Task: estimate the DFT-r2SCAN result for Sc3Rh2Ag [P4/mmm].
Answer: unit-cell edge length a 3.194 Å, unit cell dimension c 10.41 Å, D_calc 7.012 g/cm^3 and mean NN distance 2.807 Å

Q: What does AM05 give for CrAsSiO [P4/nmm]?
A: The total magnetic moment per atom is 0.0 μB per atom.

Task: estimate the PET-OMAD-S (machine-learned potential) result for ordered ZnS0.8Te0.2 [I-4m2].
Answer: bulk modulus 69 GPa

Task: estimate the DFT-HSE06 result for SrAg2Te2 [P-3m1].
Answer: enthalpy of formation -0.9 eV/atom

Q: What does DFT-r2SCAN give for TaWMo4 [Cmmm] (-1% (010) biaxial strain)?
A: The calculated Eg is 0.0 eV.

Q: What does vdW-DF2 give for Nb4C2SeSTe2 [Cm]?
A: The cell volume per atom is 20 Å³ per atom.

Task: estimate the DFT-r2SCAN result for Hf2VPt [P4/mmm].
Answer: calculated Eg 0.0 eV

Q: What does rigid-ion Morse (force field) give for SnSi2O6 [C2]?
A: The cell volume per atom is 15 Å³ per atom.

Q: What does DFT (LDA) give for Cu2CdI4 [I-42m]?
A: The Debye temperature from elastic constants is 148.5 K.

Task: estimate the DFT-r2SCAN result for Ru7Co [Fm-3m].
Answer: cell volume per atom 13 Å³ per atom

Q: What does DFT-r2SCAN give for BiSb3O8 [C2] (+3% (001) biaxial strain)?
A: The calculated lowest direct band-gap energy E_dir is 2.915 eV.

Task: estimate the DFT-r2SCAN result for CuPS3 [P42/mnm] (+3.6% uniaxial strain along [001], other dimensions held) (remark: without LO-TO splitting).
Answer: highest-frequency Γ mode without LO–TO splitting 560 cm-1

Q: What does TM give for Cd2Pb2SSe2Te [Amm2] (remark: doubtful: it includes the strain energy of another functional's geometry)?
A: The enthalpy of formation is -0.3 eV/atom.

Task: estimate the DFT-PBEsol result for LuPdAs [Pnma].
Answer: N(E) within ~0.4 eV of EF 0.119 states/eV per atom, shear modulus (VRH average) 62.59 GPa, VRH Young's modulus 161.3 GPa, ω_max(Γ) of the simulation cell 217.1 cm-1, Poisson's ratio (Hill) 0.288 and polycrystalline longitudinal sound velocity 4.356 km/s

Task: estimate the r2SCAN+D3(BJ)-ATM result for YScGa2N4 [P4mm].
Answer: cell volume per atom 11 Å³ per atom

Task: estimate the r2SCAN+rVV10 result for TiFePt2 [Fmmm].
Answer: total magnetic moment per atom 0.7 μB per atom

Q: What does DFT-PBEsol give for KCoO2 [P4/nmm] (-2% (001) biaxial strain) (remark: not the ground state)?
A: The maximum atom-resolved spin moment is 2.643 μB, the total energy per atom referenced to zero strain is 6.391 meV/atom and the average in-plane stress (tensile positive) is -3.586 GPa.

Q: What does DFT-r2SCAN give for CoNi2 [I4/mmm]?
A: The cell volume per atom is 11 Å³ per atom.

Task: estimate the DFT-HSE06 result for La2NiP2 [I4/mmm].
Answer: enthalpy of formation -1.3 eV/atom

Q: What does DFT-r2SCAN give for CuHg2InTe4 [Cm] ((010) biaxial strain, ε∥ = +3.6%, ε⊥ = 0)?
A: The lowest optical phonon frequency at Γ (imaginary shown as negative) is 22.44 cm-1.

Q: What does DFT-r2SCAN give for Nb2Mo3 [R-3m] (at a pressure of 2 GPa) (remark: without LO-TO splitting)?
A: The highest-frequency Γ mode without LO–TO splitting is 249 cm-1.

Q: What does MACE-MPA-0 (machine-learned potential) give for SrSc2O4 [Ama2] (-0.5% (010) biaxial strain)?
A: The total energy per atom referenced to zero strain is 0.256 meV/atom and the average in-plane stress (tensile positive) is -0.463 GPa.

Task: estimate the DFT-r2SCAN result for LiHg2AlSe4 [I-4].
Answer: lowest optical phonon frequency at Γ (imaginary shown as negative) 28.23 cm-1, ⟨ε∞⟩ 6.913 and directionally averaged long-wavelength refractive index 2.629

Task: estimate the DFT (LDA) result for LuZrPSe [R3m].
Answer: N(E) within ~0.2 eV of EF 0.289 states/eV per atom and mean carrier speed at the Fermi energy 3.528 10⁵ m/s

Q: What does HSE12 give for SrCu3Ga [I4mm]?
A: The calculated Eg is 0.0 eV.

Q: What does DFT-PBEsol give for BAl2N3 [Cc] (+2% biaxial strain in the (100) plane, other dimensions held)?
A: The total energy per atom referenced to zero strain is 12.79 meV/atom and the average in-plane stress (tensile positive) is 11.14 GPa.

Task: estimate the DFT-HSE06 result for Mg3SnS4 [P4/mmm] (applied [100]–[001] shear of +5.4%) (remark: without LO-TO splitting).
Answer: highest-frequency Γ mode without LO–TO splitting 319 cm-1

Task: estimate the DFT-HSE06 result for CoSi2 [P4/mmm].
Answer: N(E) within ~0.2 eV of EF 0.228 states/eV per atom, spin polarization around the Fermi energy -36.68 % and maximum atom-resolved spin moment 0.808 μB

Q: What does DFT-HSE06 give for InPbSb [P63mc] (remark: without LO-TO splitting)?
A: The highest-frequency Γ mode without LO–TO splitting is 119 cm-1.

Q: What does r2SCAN+SOC give for CaYSe2 [R-3m]?
A: The N(E) within ~0.2 eV of EF is 0.364 states/eV per atom and the mean carrier speed at the Fermi energy is 6.343 10⁵ m/s.

Q: What does DFT (LDA) give for RbTlO2 [R3m] (keeping the KTlO2 lattice)?
A: The calculated Eg is 1.1 eV.

Task: estimate the DFT-HSE06 result for TiAu2 [I4/mmm] (+1.2% (100) biaxial strain).
Answer: N(E) within ~0.2 eV of EF 0.306 states/eV per atom, spin polarization around the Fermi energy 33.07 %, maximum atom-resolved spin moment 0.724 μB, total energy per atom referenced to zero strain 0.382 meV/atom and average in-plane stress (tensile positive) 0.647 GPa